DFT results

Crystal & Method & Remark & Relative energy of substitutional Si, referenced to the most stable Si state there [eV] & Relative energy of the substitutional Si–vacancy pair on Cu sites, referenced to the most stable Si state there [eV] \\
\hline
volume diffusion of silicon in copper & RPBE & the same calculation in r2SCAN missed its lab check & 0.00 & 0.91 \\